Simulation summary

Compound & Case & Functional & Remark & Electrostatic potential step with 10×10¹³ holes per cm² [mV] & Electrostatic potential step with 3×10¹³ holes per cm² [mV] & Electrostatic potential step with 1×10¹³ holes per cm² [mV] & Electrostatic potential step with no carriers [mV] & Electrostatic potential step with 1×10¹³ electrons per cm² [mV] & Electrostatic potential step with 3×10¹³ electrons per cm² [mV] \\
\hline
CuInP2S6-type monolayer of CuGaP2S6 in its polar form & the polar form is taken with its dipole pointing up, doped by two symmetric gates, carriers at 300 K, atoms held fixed, steps are vacuum above minus below, each extrapolated to the plane midway between the outermost atoms & GGA-PBEsol & not checked against measurements & 463.3 & 451.5 & 444.9 & 439.4 & 429.4 & 410.1 \\
CuInP2S6-type monolayer of CuGaP2Se6 in its polar form & the polar form is taken with its dipole pointing up, doped by two symmetric gates, carriers at 300 K, atoms held fixed, steps are vacuum above minus below, each extrapolated to the plane midway between the outermost atoms & r2SCAN+rVV10 & not checked against measurements & 384.5 & 380.5 & 371.0 & 360.9 & 351.3 & 334.5 \\